When Al$_{5}$BN$_{6}$ (space group P31m) (+3% strain along [0001], no Poisson relaxation) is calculated with PET-OMat-S+D3(BJ) (machine-learned potential), the E$_{strain}$ is 10.79 meV/atom and the axial stress under uniaxial loading (tensile positive) is 12.00 GPa.

When Ag$_{2}$BaGa$_{2}$ (space group I4/mmm) is calculated with PBEsol, the C$_{33}$ is 83.59 GPa, the C$_{44}$ is 21.92 GPa, the polycrystalline Poisson's ratio ν (Hill average) is 0.346, the longitudinal wave speed c$_{L}$ in a polycrystal is 3.468 km/s, the transverse acoustic velocity v$_{T}$ in polycrystalline form is 1.684 km/s and the Θ$_{D}$ (elastic) is 199.3 K.

We ran HSE06 on Cd4Bi2O (space group I4/mmm) and found that its lowest optical-branch frequency at the BZ center (negative for an imaginary mode) is -41.22 cm-1.

We ran r2SCAN on zirconium monosulfide (space group P4/nmm) (biaxial ε$_{∥}$ = +1.6%, (110) plane) and found that its DOS within ~0.2 eV of E$_{F}$ is 0.666 states/eV per atom, its E$_{strain}$ is 7.995 meV/atom and its avg. in-plane stress (+ = tension) is 4.070 GPa.

We ran HSE06 on AsBSi$_{2}$ (space group I$\bar{4}$2d) and found that its calculated bandgap energy is 0.7 eV.

When In3Ga3SSe5 (space group Cm) (+1.5% biaxial strain in the (001) plane) is calculated with r2SCAN+D3(BJ), the lowest optical-branch frequency at the BZ center (negative for an imaginary mode) is 46.49 cm-1.

We ran HSE03 on CoMnSe$_{4}$Zn$_{2}$ (space group P$\bar{4}$2m) and found that its calculated bandgap energy is 1.7 eV.

When LiO$_{2}$Ta (space group P6$_{3}$/mmc) is calculated with r2SCAN+D3(BJ), the volume is 9 A^3/atom.

We ran PET-OMat-S (machine-learned potential) on CuGaHg$_{2}$STe$_{3}$ (space group Cm) and found that its transverse acoustic velocity v$_{T}$ in polycrystalline form is 1.625 km/s and its Θ$_{D}$ (elastic) is 174.9 K.

We ran PBEsol on AsAtCd$_{2}$ (space group I$\bar{4}$2d) and found that its C$_{44}$ is 13.19 GPa, its ω$_{max}$(Γ) of the simulation cell is 243.8 cm-1, its polycrystalline Poisson's ratio ν (Hill average) is 0.368, its longitudinal wave speed c$_{L}$ in a polycrystal is 2.733 km/s, its transverse acoustic velocity v$_{T}$ in polycrystalline form is 1.249 km/s and its Θ$_{D}$ (elastic) is 129.4 K.

When K2ZnZrS4 (space group P2/m) is calculated with r2SCAN, the volume is 23 A^3/atom.

We ran rVV10 on PtS$_{3}$Se$_{3}$Sn$_{2}$ (space group Cm) (biaxial ε$_{∥}$ = -1%, (001) plane) and found that its volume is 24 A^3/atom.

We ran r2SCAN on Co$_{2}$PbZn (space group Immm) and found that its volumetric mass density is 11.49 g/cm³, its average nearest-neighbor distance ⟨d$_{NN}$⟩ is 2.635 angstrom and its average bond length from Pb to its 8 closest atoms is 2.636 angstrom.

We ran BEEF-vdW on NiV$_{3}$ (space group Pm$\bar{3}$n) and found that its DOS within ~0.2 eV of E$_{F}$ is 1.534 states/eV per atom.

We ran PBEsol on BaZnO2 (space group Cmcm) and found that its E$_{f}$ is -2.1 eV atom⁻¹.

We ran optB88-vdW on La$_{2}$Pd$_{2}$Sn (space group Immm) and found that its DOS within ~0.2 eV of E$_{F}$ is 0.414 states/eV per atom.

We ran r2SCAN+D3(BJ) on BiO$_{2}$S$_{4}$Y$_{3}$ (space group Cm) (remark: doubtful: it includes the strain energy of another functional's geometry) and found that its enthalpy of mixing ΔH$_{mix}$ from the Ibam end members Bi$_{2}$OS$_{2}$ and Y$_{2}$OS$_{2}$ is 8.218 meV/atom.

When FeOSc$_{3}$ (space group Pm$\bar{3}$m) (biaxial ε$_{∥}$ = -1.5%, (111) plane) is calculated with AM05, the magnetic moment is 0.2 Bohr magnetons per atom.

When AsAuCa$_{2}$ (space group R3m) (keeping the Ba$_{2}$AuAs lattice) is calculated with r2SCAN+D3(BJ), the calculated bandgap energy is 1.3 eV.

We ran PBEsol on Al$_{4}$S$_{7}$Sr (space group C2/c) (+2% strain along [010], no Poisson relaxation) and found that its E$_{strain}$ is 1.811 meV/atom and its axial stress under uniaxial loading (tensile positive) is 1.200 GPa.

When PW$_{3}$ (space group Pm$\bar{3}$n) is calculated with HSE06, the calculated bandgap energy is 0.0 eV. Measurements on PW3 (I-4) find a band gap of 0 eV (a metal, no gap).

We ran HSE06 on B$_{2}$CdGeO$_{6}$ (space group R$\bar{3}$) and found that its calculated bandgap energy is 5.4 eV.

We ran r2SCAN+D3(BJ) on 3R-WS2 (space group R3m) (+4.5% biaxial strain in the (0001) plane, other dimensions held) and found that its average nearest-neighbor distance ⟨d$_{NN}$⟩ is 2.441 angstrom, its minimum first-shell distance around W is 2.441 angstrom and its first-shell W bond distance (max.) is 2.441 angstrom.

When GeO$_{8}$Sc$_{4}$ (space group C2/m) is calculated with r2SCANh, the calculated smallest direct gap is 5.117 eV.